Computed values

## RbAuCl4 (#15)
SCAN results
calculated smallest direct gap: 2.347 eV

## Bi3SbTe6 (#166), under 6 GPa
HSE06 results
calculated smallest direct gap: 0.412 eV

## Sc2InTe (#166)
HSEsol results
bulk modulus K: 70 GPa

## SeO3 (#114), under 2 GPa
LAK results
average electron effective mass: 0.56 m_e